First-principles data

With r2SCAN, we obtain for NpNCl [P4/nmm] (face: (0 0 1)) a Wulff area ratio A<sub>hkl</sub>/A<sub>total</sub> for the dominant form of 73 %, a flatness of the minimum-surface-energy crystal shape of 5.48, an elongation of the equilibrium morphology of 1 and an area fraction of {001} facets in the Wulff shape of 73 %.